Simulation summary

Formula, Space group, Method, Electron effective mass in the ab plane [mₑ], m_e* along c [mₑ]
CeSmO2Cl2, P4mm, r²SCAN+U, 1.5, 5.6